crystal  measured  theory  calculated bandgap [eV]
zinc-blende Ge0.5Si0.5  Ge0.5Si0.5 (alloy, amorphous): optical gap = 1.43 eV (film, hydrogenated a-Si,Ge:H, about 50 at.% Ge, magnetron sputtered, Tauc plot)  G0W0 with spin-orbit coupling  1.20